DFT results

VMo₅ (space group No. 65) by r2SCAN -> CIELAB lightness L* 82, a* -1, CIE 1976 b* coordinate 2, C*ab 2
YMg₅In₆ (space group No. 71) by r2SCAN -> optical dielectric constant (real part, 633 nm) -17, ε2 at 633 nm 21